Simulation summary

[HISS] Ca2Cu3Ga (space group P63/mmc), neutral Ca vacancy, 36-atom cell: DOS within ~0.4 eV of EF = 0.335 states/eV per atom